Computed values

* clean (010) face of orthorhombic NiSi (Pnma, shortest axis b), Si atom (in Cl4Si2; bonded to 2 Cl and Si, and to Si of the surface) of reacted Si2Cl6 (split into Cl4Si2 (on Ni and Si) and 2 × Cl (on Si)), surface concentration Γ = 0.89 nm⁻²: r²SCAN ΔSCF on r²SCAN+rVV10 geometries (remark: not checked against measurements; the thin slab distorts; the surface is metastable, as it has a lower form; other products may be lower) work-function-corrected Si 2p3/2 BE shift (adsorbate-free surface Φ added) relative to Si bonded to 3 Cl and Si in gas-phase Si₂Cl₆ -3.55 eV, Si 2p3/2 BE shift due to initial-state effects (reference: Si attached to 3 Cl and one other Si in an isolated Si₂Cl₆ molecule, after addition of the work function of the surface without adsorbate) -0.93 eV, final-state contribution to the Si 2p3/2 core-level shift relative to Si bonded to 3 Cl and Si in gas-phase Si₂Cl₆ after adding the work function of the adsorbate-free surface -2.62 eV
* amorphous SiO2 with 4.1 OH per nm², Si atom (in C2H7NSi; bonded to H and N, and to 2 O of the surface) of the adsorbed product of the step O-H* + O-SiH(NMe2)2* → (O)2SiH(NMe2)* + HNMe2 (earlier: SiH(NMe2)3 binds at O-H and loses NMe2 as HNMe2), coverage 0.69 per nm²: HSE06 ΔSCF on r²SCAN+rVV10 geometries (remark: not checked against measurements; one small patch, and a learned potential made the glass; the surface is metastable, as it has a lower form; the product may have lower forms) core-level Si 2p3/2 binding-energy shift (relative to Si bonded to H and 3 N in gaseous SiH(NMe2)3) 1.64 eV
* AlN(101̄0) fully covered with Al-NH₂ and N-H groups (one NH₂ per top Al, one H per top N), Si atom (in C3H9Si; bonded to 3 C, and to N of the surface) of the adsorbed product of the step N-H* + SiMe3(NMe2) → N-SiMe3* + HNMe2, surface concentration Γ = 1.08 nm⁻²: PBEsol ΔSCF on r²SCAN+rVV10 geometries (remark: not checked against measurements; the product may have lower forms) Si 2p3/2 core-level shift relative to Si bonded to N and 3 C in gas-phase SiMe3(NMe2) -1.27 eV
* clean Si(100)-p(2×2) surface with asymmetric dimers, Si atom (in C4H13N2Si; bonded to H and 2 N, and to Si of the surface) of reacted SiH(NMe2)3 (split into C4H13N2Si (on Si) and C2H6N (on Si)), surface concentration Γ = 0.85 nm⁻²: r²SCAN ΔSCF on r²SCAN+rVV10 geometries (remark: not checked against measurements; other products may be lower) core-level Si 2p3/2 binding-energy shift (relative to Si bonded to H and 3 N in gaseous SiH(NMe2)3) 0.07 eV, initial-state part of the Si 2p3/2 shift (relative to Si bonded to H and 3 N in gaseous SiH(NMe2)3) 2.27 eV, final-state (screening) part of the Si 2p3/2 shift (relative to Si bonded to H and 3 N in gaseous SiH(NMe2)3) -2.20 eV
* bare (001) surface of C54-TiSi₂, Si atom (bonded to N and 3 C; one of 2 alike) of intact adsorbed SiMe3(NHSiMe3), surface concentration Γ = 0.64 nm⁻²: PBEsol ΔSCF on r²SCAN+rVV10 geometries (remark: not checked against measurements; the thin slab distorts; the surface is metastable, as it has a lower form; a bond of the surface opens; the hole is probably overscreened in this small cell) core-level Si 2p3/2 binding-energy shift (relative to Si bonded to N and 3 C in gaseous SiMe3(NHSiMe3), after adding the adsorbate-free surface's work function) -0.45 eV
* bare RuAl(110), Si atom (bonded to 4 Cl) of intact adsorbed SiCl4, coverage 1.00 per nm²: r²SCAN ΔSCF on r²SCAN+rVV10 geometries (remark: not checked against measurements; at best metastable, as a reacted form is lower) XPS chemical shift of Si 2p3/2 vs. Si bonded to 4 Cl in SiCl₄(g) (adsorbate-free surface work function added) -1.98 eV, initial-state Si 2p3/2 CLS vs Si bonded to 4 Cl in SiCl₄(g), after adding Φ of the adsorbate-free surface 0.83 eV, screening contribution to the Si 2p3/2 binding energy shift with respect to Si bound to 4 Cl in gaseous SiCl₄, with the work function of the adsorbate-free surface added -2.81 eV
* pristine iridium (111) substrate, Si atom (in H3NSi3; bonded to H and N, and to 2 Ir of the surface; one of 2 alike) of reacted trisilylamine (split into H3NSi3 (on Ir) and 6 × H (on Ir)), surface concentration Γ = 0.98 nm⁻²: r²SCAN ΔSCF on r²SCAN+rVV10 geometries (remark: not checked against measurements; other products may be lower) Si 2p3/2 core-level shift with respect to gaseous SiH₃(NSi₂H₆) (its Si bound to 3 H and N) after addition of the adsorbate-free surface work function -1.41 eV, initial-state part of the Si 2p3/2 shift (relative to Si bonded to 3 H and N in gaseous SiH3(NSi2H6), after adding the adsorbate-free surface's work function) 1.81 eV, final-state (screening) part of the Si 2p3/2 shift (relative to Si bonded to 3 H and N in gaseous SiH3(NSi2H6), after adding the adsorbate-free surface's work function) -3.22 eV
* pristine molybdenum (110) substrate, Si atom (in SiH; bonded to H, and to 3 Mo of the surface; one of 2 alike) of the adsorbed product of the step Si2H6 → SiH3* + SiH3*, surface concentration Γ = 0.89 nm⁻²: PBEsol ΔSCF on r²SCAN+rVV10 geometries (remark: not checked against measurements; the product may have lower forms) work-function-corrected Si 2p3/2 BE shift (adsorbate-free surface Φ added) relative to Si bonded to 3 H and Si in gas-phase Si₂H₆ -2.03 eV
* pristine ruthenium (0001) substrate, Si atom (bonded to N and 3 C) of intact adsorbed SiMe3(NEt2), surface concentration Γ = 0.99 nm⁻²: PBEsol ΔSCF on r²SCAN+rVV10 geometries (remark: not checked against measurements; the hole is probably overscreened in this small cell) core-level Si 2p3/2 binding-energy shift (relative to Si bonded to N and 3 C in gaseous SiMe3(NEt2), after adding the adsorbate-free surface's work function) 0.39 eV
* pristine tungsten (110) substrate, Si atom (in H7NSi3; bonded to 3 H and N, and to 2 W of the surface) of reacted trisilylamine (split into H8NSi3 (on W) and H (on W)), surface concentration Γ = 0.88 nm⁻²: RPBE ΔSCF on r²SCAN+rVV10 geometries (remark: not checked against measurements; other products may be lower) Si 2p3/2 core-level shift with respect to gaseous SiH₃(NSi₂H₆) (its Si bound to 3 H and N) after addition of the adsorbate-free surface work function -1.91 eV
* a-InGaZnO₄ functionalized with OH at 6.9 groups/nm², Si atom (in Cl4HOSi2; bonded to 3 Cl and Si) of the adsorbed product of the step O-Si(SiCl3)Cl2* + H2O → O-Si(SiCl3)Cl(OH)* + HCl (earlier: Si2Cl6 binds at O-H and loses Cl as HCl; SiCl3 = trichlorosilyl), surface concentration Γ = 0.86 nm⁻²: PBEsol ΔSCF on r²SCAN+rVV10 geometries (remark: not checked against measurements; one small patch, and a learned potential made the glass; the surface is metastable, as it has a lower form; the product may have lower forms) BE(Si 2p3/2) − BE(Si 2p3/2, Si bonded to 3 Cl and Si in Si₂Cl₆ gas) -1.47 eV
* bare TiN (100) substrate, Si atom (bonded to C and 3 Cl, and to N of the surface) of intact adsorbed Si(nPr)Cl3, surface concentration Γ = 0.86 nm⁻²: PBEsol ΔSCF on r²SCAN+rVV10 geometries (remark: not checked against measurements; at best metastable, as a reacted form is lower; a bond of the surface opens) core-level Si 2p3/2 binding-energy shift (relative to Si bonded to C and 3 Cl in gaseous Si(nPr)Cl3, after adding the adsorbate-free surface's work function) -3.56 eV
* α-Al₂O₃ (0001) (hydroxylated, bridging OH: 15.3 nm⁻²), Si atom (in ClH2Si; bonded to 2 H and Cl, and to O of the surface) of the adsorbed product of the step O-H* + SiH2Cl2 → O-SiH2Cl* + HCl, surface concentration Γ = 0.73 nm⁻²: PBEsol ΔSCF on r²SCAN+rVV10 geometries (remark: not checked against measurements; the product may have lower forms) Si 2p3/2 BE shift relative to gas-phase SiH₂Cl₂ (Si bonded to 2 H and 2 Cl) -2.49 eV
* hydroxylated m-ZrO₂(1̄11) slab with 4.5 bridge-bonded OH per nm² of surface, Si atom (in Cl2HSi; bonded to H and 2 Cl, and to 2 O of the surface) of reacted SiHCl3 (split into Cl2HSi (on O and Zr) and Cl (on Zr)), surface concentration Γ = 0.75 nm⁻²: HSE06 ΔSCF on r²SCAN+rVV10 geometries (remark: not checked against measurements; other products may be lower) ΔBE(Si 2p3/2) vs. Si bonded to H and 3 Cl in SiHCl₃(g) -2.44 eV
* pristine copper (111) substrate, Si atom (bonded to H and 3 N) of intact adsorbed SiH(NMe2)3, surface concentration Γ = 1.14 nm⁻²: r²SCAN ΔSCF on r²SCAN+rVV10 geometries (remark: not checked against measurements) core-level Si 2p3/2 binding-energy shift (relative to Si bonded to H and 3 N in gaseous SiH(NMe2)3, after adding the adsorbate-free surface's work function) -0.13 eV, initial-state part of the Si 2p3/2 shift (relative to Si bonded to H and 3 N in gaseous SiH(NMe2)3, after adding the adsorbate-free surface's work function) 1.88 eV, final-state (screening) part of the Si 2p3/2 shift (relative to Si bonded to H and 3 N in gaseous SiH(NMe2)3, after adding the adsorbate-free surface's work function) -2.01 eV
* bare NiAl (110) substrate, Si atom (in H7NSi3; bonded to 2 H and N, and to Ni of the surface) of reacted trisilylamine (split into H7NSi3 (on Al and Ni) and 2 × H (on Ni)), surface concentration Γ = 1.08 nm⁻²: RPBE ΔSCF on r²SCAN+rVV10 geometries (remark: not checked against measurements; other products may be lower) Si 2p3/2 core-level shift with respect to gaseous SiH₃(NSi₂H₆) (its Si bound to 3 H and N) after addition of the adsorbate-free surface work function -2.19 eV
* pristine rhodium (111) substrate, Si atom (in C2H6Si; bonded to 2 C, and to 3 Rh of the surface) of reacted SiMe3Cl (split into C2H6Si (on Rh), CH3 (on Rh) and Cl (on Rh)), surface concentration Γ = 1.01 nm⁻²: PBEsol ΔSCF on r²SCAN+rVV10 geometries (remark: not checked against measurements; other products may be lower) ΔBE(Si 2p3/2) vs. Si bonded to 3 C and Cl in Me3SiCl(g) after adding Φ of the adsorbate-free surface -2.25 eV
* hydroxylated monoclinic HfO2(001), with 7.6 bridging OH per nm², Si atom (in C3H9Si; bonded to 3 C, and to O of the surface) of the adsorbed product of the step O-H* + SiMe3(NMe2) → O-SiMe3* + HNMe2, coverage 0.95 per nm²: HSE06 ΔSCF on r²SCAN+rVV10 geometries (remark: not checked against measurements; the product may have lower forms) Si 2p3/2 core-level shift relative to Si bonded to N and 3 C in gas-phase SiMe3(NMe2) -0.24 eV
* adsorbate-free CoSi₂(111) cut to expose an intact Si-Co-Si sandwich layer, Si atom (in SiH3; bonded to 3 H, and to Co of the surface) of reacted SiH4 (split into SiH3 (on Co) and H (on Co and Si)), surface concentration Γ = 0.91 nm⁻²: RPBE ΔSCF on r²SCAN+rVV10 geometries (remark: not checked against measurements; other products may be lower) XPS chemical shift of Si 2p3/2 vs. Si bonded to 4 H in SiH₄(g) (adsorbate-free surface work function added) -2.82 eV
* β-Si₃N₄(0001) slab terminated by 6.0 NH₂ and 6.0 NH per square nanometer of surface, Si atom (in F2Si; bonded to 2 F, and to N and Si of the surface) of reacted SiF2 (turned into F2H2NSi (with NH2 from the slab, on Si)), surface concentration Γ = 0.67 nm⁻²: r²SCAN ΔSCF on r²SCAN+rVV10 geometries (remark: not checked against measurements; other products may be lower) XPS chemical shift of Si 2p3/2 vs. Si bonded to 2 F in SiF₂(g) -4.22 eV, Si 2p3/2 initial-state shift vs. Si bound to 2 F in SiF₂(g) -1.78 eV, final-state component ΔE_final of the Si 2p3/2 shift from Si bonded to 2 F in SiF₂ gas -2.44 eV
* Si₀.₅Ge₀.₅(100)-(2×1) with the dangling bond of every dimer atom saturated by one H, Si atom (in Cl2Si; bonded to 2 Cl, and to Si and Ge of the surface) of reacted SiCl2 (inserted into a surface Ge-Si bond), surface concentration Γ = 0.82 nm⁻²: PBEsol ΔSCF on r²SCAN+rVV10 geometries (remark: not checked against measurements; one random arrangement of the alloy; other products may be lower) XPS chemical shift of Si 2p3/2 vs. Si bonded to 2 Cl in SiCl₂(g) -3.38 eV
* bare GaN (101̄0) substrate, Si atom (in ClH2Si; bonded to 2 H and Cl, and to N of the surface) of reacted SiH2Cl2 (split into ClH2Si (on Ga and N) and Cl (on Ga)), surface concentration Γ = 1.01 nm⁻²: HSE06 ΔSCF on r²SCAN+rVV10 geometries (remark: not checked against measurements; other products may be lower) Si 2p3/2 BE shift relative to gas-phase SiH₂Cl₂ (Si bonded to 2 H and 2 Cl) -2.05 eV
* hydroxylated h-La₂O₃(0001) with 10.0 OH nm⁻², Si atom (in C3H9Si; bonded to 3 C, and to O of the surface) of the adsorbed product of the step O-H* + SiMe3(NMe2) → O-SiMe3* + HNMe2, surface concentration Γ = 0.83 nm⁻²: r²SCAN ΔSCF on r²SCAN+rVV10 geometries (remark: not checked against measurements; one of several forms of this termination; the surface is metastable, as it has a lower form; the product may have lower forms; a little less sure, as it converged slowly) Si 2p3/2 core-level shift relative to Si bonded to N and 3 C in gas-phase SiMe3(NMe2) -1.35 eV, final-state (screening) part of the Si 2p3/2 shift (relative to Si bonded to N and 3 C in gaseous SiMe3(NMe2)) -0.92 eV
* clean, distorted cubic TaN(100) surface, Si atom (in ClH2Si; bonded to 2 H and Cl, and to Ta of the surface) of reacted SiH2Cl2 (split into ClH2Si (on Ta) and Cl (on Ta)), surface concentration Γ = 0.65 nm⁻²: RPBE ΔSCF on r²SCAN+rVV10 geometries (remark: not checked against measurements; the thin slab distorts; the surface is metastable, as it has a lower form; the slab is probably too thin, so it may be 0.4 eV off; other products may be lower) ΔBE(Si 2p3/2) vs. Si bonded to 2 H and 2 Cl in SiH₂Cl₂(g) after adding Φ of the adsorbate-free surface -5.01 eV